We ran PBEsol on a single Nb adatom on the Al(111) surface (remark: the same calculation in r2SCAN+rVV10 missed its lab check on metal adatoms; functionals disagree on its spin) and found that its adatom adsorption energy, E_ads = E(slab+atom) − E(slab) − E(atom) is -4.518 eV. We ran rev-vdW-DF2 on the reaction Sc(Me-amd)2* → Sc(Me-amd)* + Me-amd* on Sc/Si-terminated ScSi(010) (axes c < a < b) (Me-amd: N,N'-dimethylacetamidinate) (remark: this method missed its lab check; the saddle has no imaginary mode on a rigid slab; the barrier may be too low, as DFT didn't follow the whole path; the saddle is mainly another motion than the bond's breaking) and found that its transition-state energy relative to the adsorbed reactant is 2.51 eV. When gaseous GeCl3(dmp) (name: trichloro(3-dimethylaminopropyl)germane) is calculated with G0W0@ωB97X-D3(BJ)//ωB97X-D3(BJ), the BE of occupied level 7 (levels counted from the highest, degeneracies grouped) is 13.4 eV, the BE of occupied level 8 (levels counted from the highest, degeneracies grouped) is 13.6 eV, the BE of occupied level 9 (levels counted from the highest, degeneracies grouped) is 14.2 eV, the BE of occupied level 10 (levels counted from the highest, degeneracies grouped) is 14.3 eV, the BE of occupied level 11 (levels counted from the highest, degeneracies grouped) is 15.0 eV and the BE of occupied level 12 (levels counted from the highest, degeneracies grouped) is 15.5 eV. When an O atom (neighbours Ga at 1.84 Å (which has 4 O), Ga at 1.84 Å (4 O), Ga at 2.08 Å (5 O)) in amorphous In-Ga oxide (In:Ga = 1:5) (defect-free, quenched sample 8, 1 eV broadening, energy scale calibrated to ZnO's measured peak) is calculated with r²SCAN with half a core hole (remark: not checked against measurements; a learned potential made the glass), the O K-edge XAS peak cross-section (1st of 3 peaks) is 1.12 Mb, the O K-edge absorption cross section at the 2nd of 3 peaks is 1.10 Mb and the absolute height of the 3rd of 3 oxygen K-edge absorption peaks is 0.55 Mb. When OH⁻-mediated Ge–Si bond scission in the SiGe model cluster Ge(SiH3)(OH)2-SiH3 in water (microsolvated by 4 extra waters, 1 mol/L etchant, associative route) is calculated with LC-ωPBE-D3(BJ)/SMD//B3LYP-D4 (remark: this method missed its lab check; the change with temperature is unreliable; ωB97M-V's barriers for Ge and SiGe are far above those from measured etch rates), the lg(k/s⁻¹) per bond from Eyring theory at 80 °C and c(etchant) = 1 mol/L is -1.9. We ran r²SCAN on HSE06 geometries on W on Hf's site next to a vacancy of O in HfZrO4 (Pc) (polar orthorhombic phase, Hf and Zr in alternate (001) planes, charge -1, spin 1/2, on the O site with 1 Hf and 2 Zr at a mean 2.11 Å, about C1 symmetry, nucleus: O with 2 Zr at 2.02 to 2.19 Å and 1 Hf at 2.11 Å, 3.56 Å from the atom with the most spin) (remark: this charge is never the stable one; the ground state is unsure) and found that its ¹⁷O quadrupolar coupling constant C_Q is 1.28 MHz and its site spin magnetisation (Voronoi-cell integration) is 0.017 electrons. When Zn at the Mo/TiN coincidence phase boundary, (110) plane of Mo against the N-terminated (111) plane of TiN (areal solute density 1/0.98 nm⁻², commensurate 14:13 surface cells, θ = 0.8°, ε(TiN) = 0.2%, -2.7%) is calculated with PBEsol (remark: the same calculation in r2SCAN missed its lab check; an idealized interface, with no sites tried inside the TiN; the fracture surfaces are metastable), the Δ(2γ_int) per solute atom in the Rice-Wang model, solute on the TiN fracture surface (negative = embrittling) is -1.40 eV. We ran r²SCAN ΔSCF on r²SCAN+rVV10 geometries on a C atom (in C6H18N3Ti; bonded to 3 H and N; C-N 1.44 Å; one of 5 alike) of the adsorbed product of the step Ti(NMe2)4 → Ti(NMe2)3* + NMe2* on bare Si(100) slab with p(2×2) dimer buckling (coverage = 0.85/nm2) (remark: its lab check passed, but had no case like this; the product may have lower forms) and found that its C 1s binding energy (referenced to the vacuum level of the adsorbate-free surface, calibrated to one measured line) is 291.06 eV. We ran PBEsol ΔSCF on r²SCAN+rVV10 geometries on a Cl atom (bonded to Hf of the surface) of reacted HCl (split into Cl (on Hf) and H (on O)) on fluorine-terminated m-HfO2(001) with a bridging F density of 7.6 nm⁻² (coverage = 0.95/nm2) (remark: its lab check passed, but had no case like this; one of several forms of this termination; the surface is metastable, as it has a lower form; other products may be lower) and found that its Cl 2p3/2 binding energy (referenced to the vacuum level of the adsorbate-free surface, calibrated to one measured line) is 203.71 eV. When an O atom (bonded to 1 Ga and 2 Zn; 3.74 Å from the defect) at interstitial H (charge +1; as a hydroxyl; nearest metals Zn at 2.4 Å, Zn at 2.4 Å, Zn at 2.4 Å, Ga at 2.6 Å and Zn at 2.8 Å) in amorphous Ga-Zn oxide (Ga:Zn = 1:2) is calculated with r²SCAN (remark: such values missed their lab check; a learned potential made the glass; includes a lasting rearrangement of the glass), the C_Q(¹⁷O) is 5.12 MHz and the asymmetry η_Q of the quadrupole coupling tensor is 0.34. When a Zn substitutional on Ta (Zn(Ta)) in cubic tantalum(IV) carbide is calculated with PBEsol (remark: not checked against measurements), the elastic dipole P, with P_ij = P δ_ij (positive for expansion of the host) is -1.0 eV. When a vacancy–Li defect pair (Vac(O)–Li(Ga)) in β-gallium sesquioxide (C2/m, monoclinic) (charge +1, spin 1/2, on the Ga site with 4 O at a mean 1.84 Å and the O site with 3 Ga at a mean 1.91 Å, about C1 symmetry, nucleus: O with 3 Ga at 1.86 to 2.01 Å, 2.53 Å from the atom with the most spin) is calculated with HSE06, the PAW-sphere p spin population of the atom is 0.116 electrons. We ran rev-vdW-DF2 on Co(CO)4 on the Al-precovered (14.3 atoms nm⁻²), Al/Co-terminated CoAl(110) surface (0.91 nm² surface supercell) and found that its minimum bond length from adsorbed-species cobalt to surface aluminum is 2.44 Å, its maximum Co-C bond length within the adsorbate is 1.78 Å and its maximum C-O bond length within the adsorbate is 1.16 Å. When an Y–Ge defect pair (Y(Zr)–Ge(Zr)) in monoclinic zirconium(IV) oxide (charge 0, spin 1/2, about C1 symmetry, nucleus: Zr with 7 O at 2.07 to 2.21 Å, 2.18 Å from the atom with the most spin) is calculated with DD-PBE0 on HSE06 geometries (remark: a lower, rearranged state exists), the quadrupole interaction constant eQV_zz/h for zirconium-91 is -26.4 MHz and the site spin magnetisation (Voronoi-cell integration) is -0.006 electrons. We ran r²SCAN+rVV10 on the reaction SiH3* → SiH2* + H* (decomposition of an adsorbed fragment; the group's H moves to a surface Ge atom that is three or more bonds from its site, and its Si atom bonds to a surface Ge atom that is two bonds from its site) at the two atoms of one dimer (Ge-SiH3 and Sn-H) on otherwise unpassivated Ge(001)-(2×1) (surface cell area 2.56 nm²) (remark: this method missed its lab check on barriers; a bare dimer is flat rather than buckled in some state; a spin crossing wasn't calculated; a structure isn't fully relaxed) and found that its activation barrier is 1.19 eV and its backward reaction barrier is 0.97 eV. We ran HSE06 on a near-interface V_Ga-H defect at Si3N4 on the polar faces of Al0.25Ga0.75N (cation-polar (0001) Al0.25Ga0.75N/Si3N4 interface #1, site 3.2 Å into Al0.25Ga0.75N) (remark: one site in one model; this method missed its lab check) and found that its isotropic 14N hyperfine parameter at the most spin-polarized atom in charge state -1 is 34.0 MHz. We ran rev-vdW-DF2 on substitutional As on the Se site in freestanding 1T-SnSe2 monolayer (remark: a lower bound, as the guest's own compounds aren't counted; not checked against measurements) and found that its zero-charge defect formation energy, tin-rich growth conditions, solid As as reference phase is 1.26 eV and its zero-charge defect formation energy, selenium-rich growth conditions, solid As as reference phase is 1.66 eV. When interstitial H near the interface of SiO2 on relaxed Si0.5Ge0.5(001) (Si0.5Ge0.5 side of interface 1, 0.3 Å in, coordinated by 2 Si when charged +1 and by 1 Si when charged -1) is calculated with HSE06 (remark: one site in one model), the total spin magnetisation in charge state 0 is 1 μB, the length of the shortest bond formed by the H atom, with Si, charge state 0 is 1.490 Å, the net atomic charge on the H atom from IAO population analysis, charge state 0 is -0.19 e and the Hirshfeld spin moment of the Si atom carrying the most spin, charge state 0 is 0.43 μB. We ran rev-vdW-DF2//r²SCAN+rVV10 on the reaction SiH4 → SiH3* + H* (dissociative adsorption) on bare Nb(110) (1.23 nm² cell) (remark: not checked against measurements) and found that its reaction energy with the separated reactants as the zero of energy, to the product is -2.41 eV and its reaction energy at the most stable site found, from separated reactants to product is -2.63 eV. When the ligand transfer F* + SiCl2(CH3)2 → Cl* + SiFCl(CH3)2, which hands Cl to a top Si atom (originally bonded to 3 N and 1 F) on (0001) face of beta-Si3N4 bearing 6.0 fluorine atoms and 6.0 NH per square nanometer (surface unit cell of 1.50 nm²) is calculated with RPBE//r²SCAN+rVV10 (remark: r2SCAN+rVV10 missed its lab check on barriers), the activation energy from the adsorbed state is 2.79 eV, the relative energy of the transition state, with the separated reactants as zero is 3.03 eV, the E_a,rev (from the adsorbed products) is 2.43 eV and the overall barrier including desorption (largest rise from any state to a later one) is 3.03 eV. When a Zn atom (bonded to 5 O; to 4 O without the defect; 3.34 Å from the defect) at interstitial H (charge -1; as H on metal; nearest metals Ga at 1.6 Å, Zn at 2.6 Å, Ga at 2.8 Å, Zn at 2.9 Å and In at 3.0 Å) in amorphous In-Ga-Zn oxide (In:Ga:Zn = 1:2:1) is calculated with HSE06 on r²SCAN geometries (remark: such values missed their lab check; a learned potential made the glass; usually not the lowest form at this charge; includes a lasting rearrangement of the glass), the ⁶⁷Zn NQCC (C_Q) is 19.8 MHz. We ran ωB97M-V//ωB97X-D3(BJ) on the gas-phase dissociation PtHMe(cod)⁻ → PtHMe⁻ + cod (cod: 1,5-cyclooctadiene) (remark: not checked against measurements; the ion is at best metastable; a dipole-bound anion wouldn't show in this basis) and found that its reaction energy for dissociation at 0 K is 1.54 eV. When the protolytic elimination of CH3OH from Hf(CH3O)3I + HI to form Hf(CH3O)2I2 in the gas phase is calculated with r²SCAN-D4//ωB97X-D3(BJ) (remark: the same calculation in ωB97M-V missed its lab check on transition metals' reaction enthalpies), the 298 K reaction enthalpy is -8.5 kJ mol⁻¹. We ran r²SCAN on Re on Ga's site in GaAl3P4 (P-43m) (an ordered alloy) and found that its Bader charge of the Re atom in charge state +2 is 0.75 e, its Bader charge of the Re atom in charge state +1 is 0.67 e, its Bader charge of the Re atom in charge state 0 is 0.57 e and its Bader charge of the Re atom in charge state -1 is 0.45 e.